- Fe12CoNiPt2 in I4/mmm: SCAN (remark: doubtful: it includes the strain energy of another functional's geometry) excess enthalpy over a mechanical mixture of P4/mmm Fe6CoPt and P4/mmm Fe6NiPt 0.122 meV atom⁻¹